[LDA] WMo2 (space group P-3m1), -1% biaxial strain in the (0001) plane: average DOS within approximately ±0.2 eV of the Fermi level = 0.565 states/eV per atom, average Fermi velocity = 7.723 10⁵ m/s, ⟨σ_∥⟩ (tension positive) = -4.712 GPa
[PBE] α-MoB2 (space group P6/mmm): average DOS within approximately ±0.2 eV of the Fermi level = 0.486 states/eV per atom, average Fermi velocity = 6.561 10⁵ m/s
[PBE] PbFeCO2 (space group P4/mmm): average DOS within approximately ±0.2 eV of the Fermi level = 0.380 states/eV per atom, electron spin polarization in an energy window around E_F = -35.62 %, highest spin moment of any atom = 2.162 Bohr magnetons
[LDA (VWN)] GaAuTe2 (space group P-3m1, No. 164), in the unit cell of AuAlTe2: average DOS within approximately ±0.2 eV of the Fermi level = 0.444 states/eV per atom, average Fermi velocity = 7.318 10⁵ m/s
[PBEsol] Nb2ZrN3 (space group I4/mmm, No. 139): average DOS within approximately ±0.2 eV of the Fermi level = 0.411 states/eV per atom
[PBE] PtRu3 (space group Imm2, No. 44): average DOS within approximately ±0.2 eV of the Fermi level = 1.075 states/eV per atom, average Fermi velocity = 3.921 10⁵ m/s
[LDA (VWN)] TiSi (titanium monosilicide) (space group Cmmm, No. 65), +1.6% [001] uniaxial strain: average DOS within approximately ±0.2 eV of the Fermi level = 0.562 states/eV per atom
[LDA] MoCoSi (space group P-62m), -1.5% uniaxial strain along [11-20]: average DOS within approximately ±0.2 eV of the Fermi level = 1.186 states/eV per atom
[PBE] ordered PtPdGe0.5Si1.5 (space group Pm, No. 6): average DOS within approximately ±0.2 eV of the Fermi level = 0.254 states/eV per atom
[vdW-DF-cx] VScF6 (space group P-31m, No. 162): average DOS within approximately ±0.2 eV of the Fermi level = 0.845 states/eV per atom, electron spin polarization in an energy window around E_F = 100 %, highest spin moment of any atom = 1.785 Bohr magnetons
[PBE] Sn2Cu3Ni3 (space group Pm, No. 6), uniaxial strain ∥ [100]: -3%, transverse dimensions constant: average DOS within approximately ±0.2 eV of the Fermi level = 0.472 states/eV per atom, E_strained − E_unstrained = 7.803 meV per atom, longitudinal stress in uniaxial tension (+) or compression (−) = -6.288 GPa
[PW91] PdCu7 (space group Pmm2): average DOS within approximately ±0.2 eV of the Fermi level = 0.321 states/eV per atom